First-principles data

At the DFT (r2SCAN) level, a (0001) slab of Pt2ThO6 (space group P-31m) (remark: perhaps lowered by a distortion) shows a surface energy of 1.57 J/m².
According to r²SCAN+rVV10, the (010) surface of montroydite (HgO) (space group Pnma) has a surface energy of 0.38 J/m².
At the DFT (r2SCAN) level, a (010) slab of La23RuO26(O2)11 (space group Pm) shows a surface energy of 0.95 J/m².
At the r²SCAN+rVV10 level, the (211) surface of CdGaAlSe4 (space group I-4) shows a surface energy of 0.64 J/m².
According to DFT (r2SCAN), a (203) slab of K3HgInS4 (space group P212121) (remark: perhaps lowered by a distortion) has a surface energy of 0.28 J/m².
According to DFT (r2SCAN), a (01-15) slab of Ga2Ti4N3 (space group P-3m1) has a surface energy of 1.32 J/m².
According to DFT (r2SCAN), a (100) slab of Ti8CN2 (space group C2/m) has a surface energy of 2.05 J/m².
At the DFT (r2SCAN) level, the (01-13) surface of Ho2ScHfRe6Os2 (space group P3m1) shows a surface energy of 2.65 J/m².
According to DFT (r2SCAN), a (1-13) slab of Ni7Ga2O10 (space group P-1) has a surface energy of 1.02 J/m².
According to DFT (r2SCAN), a (01-14) slab of RbAc5P4Te2 (space group P-3m1) has a surface energy of 0.48 J/m².
According to RPBE, the (100) surface of Cu6Sn5 (space group C2/c) has a surface energy of 0.63 J/m².
According to r²SCAN+rVV10, a (0001) slab of Al3SiTe2 (space group R3m) has a surface energy of 0.14 J/m².
At the DFT (r2SCAN) level, the (102) surface of LiAgAl2S4 (space group I-4) shows a surface energy of 0.69 J/m².
According to DFT (r2SCAN), a (001) slab of Nb3Ag (space group C2/m) has a surface energy of 0.88 J/m².
At the r²SCAN+rVV10 level, a (1-12) slab of Pb7SnTe8 (space group P-1) shows a surface energy of 0.32 J/m².
According to r²SCAN+rVV10, the (100) surface of AuRuTe4 (space group P2/m) has a surface energy of 0.57 J/m².
At the DFT (r2SCAN) level, a (313) slab of Pd6PtAu2Hg9 (space group Cmmm) shows a surface energy of 0.70 J/m².
At the DFT (r2SCAN) level, a (023) slab of MgHf2O5 (space group Cmcm) shows a surface energy of 1.18 J/m².
According to DFT (r2SCAN), the (10-11) surface of NbMnCo3Si (space group R3m) has a surface energy of 2.55 J/m².
According to r²SCAN+rVV10, a (001) slab of CsCaAs (space group P4/nmm) has a surface energy of 0.22 J/m².
At the r²SCAN+rVV10 level, the (311) surface of Ru8PdZn7Sb8 (space group Fm-3m) shows a surface energy of 1.70 J/m².
At the DFT (r2SCAN) level, the (111) surface of Hf2GaAl (space group Amm2) shows a surface energy of 1.81 J/m².
At the DFT (r2SCAN) level, a (20-1) slab of HfMo7 (space group C2/m) shows a surface energy of 3.07 J/m².
According to DFT-PBEsol, a (111) slab of Hf2ReZn (space group Fm-3m) has a surface energy of 2.13 J/m².
At the r²SCAN+rVV10 level, a (132) slab of WCd7As16 (space group I222) (remark: may be polar) shows a surface energy of 0.58 J/m².
According to DFT (r2SCAN), a (0001) slab of Zr3In2N2 (space group R-3m) has a surface energy of 0.51 J/m².
At the DFT (r2SCAN) level, a (10-10) slab of Zr4TlC2 (space group P63/mmc) shows a surface energy of 1.94 J/m².
At the DFT (r2SCAN) level, a (0001) slab of Ba2Al2Si2O8Te (space group R-3) (remark: may be polar) shows a surface energy of 1.37 J/m².
At the DFT (r2SCAN) level, the (10-10) surface of Tc3Co (space group P63/mmc) shows a surface energy of 2.72 J/m².
At the DFT (r2SCAN) level, a (01-15) slab of CoNi3Si6P2 (space group R-3m) (spin polarisation off) shows a surface energy of 1.03 J/m².
At the DFT (r2SCAN) level, a (10-1) slab of Ba4CeMn3(PO4)8 (space group C2/m) shows a surface energy of 0.72 J/m².
At the r²SCAN+rVV10 level, a (010) slab of CdSiP2 (space group Pna21) shows a surface energy of 0.84 J/m².